DFT results

With r2SCAN+U shifted to the HSE06 gap, we obtain for Mg3V4(PO4)6 (space group P-1) a refractive index n (λ → ∞) of 1.74, a clamped-ion dielectric permittivity ε(∞) of 3.04, a n(589 nm) of 1.77, a Δn (long-wavelength limit) of 0.040, a refractive-index anisotropy at 589 nm of 0.046 and a V_d of 37.